[DD-PBE0 on HSE06 geometries] elemental silicon-I, substitutional Sb impurity adjacent to a Si interstitial (Sb_Si–Siᵢ), charge 0, spin 1/2, about Cs symmetry, nucleus: Si with 4 Si at 2.32 to 2.37 Å, 5.08 Å from the atom with the most spin, mean of 2 alike: spin density integrated over the atom's Voronoi cell = 0.028 electrons
[HSE06] alpha-quartz silicon(IV) oxide, Bi-on-Si substitution (Bi_Si) (remark: this method missed its lab check on levels): zero-phonon line (ZPL) for electron capture at q = 0 = 4.62 eV, structural relaxation energy after a defect of charge 0 captures an electron = 1.38 eV, avg. phonon energy (e⁻ capture at q = 0) = 87 meV, classical barrier for nonradiative electron capture in the 0 charge state = 1.91 eV, photoluminescence peak energy for radiative recombination of a conduction-band electron with the defect in charge state 0 = 3.24 eV, FWHM at room temperature of the luminescence from electron capture by a centre of charge 0 = 0.84 eV